Simulation summary

SrPbO2 in C2/c was studied in r²SCAN, where its formation energy equals -2.08 eV per atom.